Compound  Space group  System  Functional  Remark  Highest-frequency Γ mode without LO–TO splitting [1/cm]
L12 Ni$_{3}$Si  -  uniaxial strain ε = +1% along [110]  PET-OMAD-S (machine-learned potential)  without LO-TO splitting  338
MgY$_{2}$Ir$_{2}$  Immm  under an applied pressure of 1.5 GPa  DFT (PBEsol)  without LO-TO splitting  341